DFT results

Calculations on MnBi2Se2Te2 (R-3m) with PBE+D3(BJ) yield an energy of formation of -0.28 eV/atom.

With revPBE, we obtain for Ta2NbTe6 (C2/m) (remark: doubtful: it includes the strain energy of another functional's geometry) an energy of formation of -0.37 eV/atom.

Calculations on Si4GeC3 (Cm) with PET-MAD-S 1.6 (machine-learned potential) yield an energy of formation of 0.15 eV/atom.

With DFT-LDA, we obtain for Sn2AsBr (Pmn21) (remark: doubtful: it includes the strain energy of another functional's geometry) an energy of formation of -0.40 eV/atom.

Calculations on CaNi2Si2 (I4/mmm) with GGA-PBE yield an energy of formation of -0.64 eV/atom.

Measurements on Be3B2O6 (phase not stated) find a formation enthalpy of -3105 kJ/mol, or -2.926 eV/atom (298 K). With PW91, we obtain for Be3B2O6 (P42/mnm) (remark: doubtful: it includes the strain energy of another functional's geometry) an energy of formation of -2.47 eV/atom.

With GGA-PBEsol, we obtain for CsRbZrF6 (P3m1) an energy of formation of -3.43 eV/atom.

With GGA-PBEsol, we obtain for Hf2Zr2Ni7Ge6 (Fmmm) (remark: doubtful: it includes the strain energy of another functional's geometry) an energy of formation of -0.66 eV/atom.